{"formula": "Hf4B4Bi3", "sg": "P-3m1", "xc": "r2SCAN+rVV10", "V/N [Å³ per atom]": 17.1}